Computed values

## PdRh₅Mg₂B₂ in #127
DFT (r2SCAN) results
mean atoms-in-molecules (AIM) charge on Mg: 1.63 e
mean atoms-in-molecules (AIM) charge on Rh: -0.61 e
mean atoms-in-molecules (AIM) charge on Pd: -0.30 e
mean atoms-in-molecules (AIM) charge on B: 0.06 e

## CrAgF₆ in #2
r2SCAN+U results
second-order elastic constant C44: 20.3 GPa
second-order elastic constant C55: 36.0 GPa
second-order elastic constant C66: 18.5 GPa
second-order elastic constant C14: 12.2 GPa
second-order elastic constant C15: -12.8 GPa
second-order elastic constant C16: -0.4 GPa